According to SCAN+rVV10, a sheet of InGaSe2 (C2/m) (2 layers) has a conduction band minimum below the vacuum level of 4.25 eV. At the DFT-PBEsol level, cubic Ag$_{6}$BiPSe$_{8}$ (F$\bar{4}$3m) shows a V/N of 25.9 Å³/atom. According to DFT-HSE06, In substituting for Sr in SrCuO2 (Cmcm) (1 in 8) (remark: doubtful: the cell isn't fully relaxed) has an average DOS within approximately ±0.4 eV of the Fermi level of 0.144 states/eV per atom. At the DFT-r2SCAN level, HAlSeO5 (C2/c) shows a crystal density of 3.712 g/cc, an average nearest-neighbor distance ⟨d$_{NN}$⟩ of 1.503 Å, a cell length a of 7.349 Å, a b lattice parameter of 7.291 Å, a lattice parameter c of 7.162 Å and a lattice angle β of the conventional cell of 119.3 deg.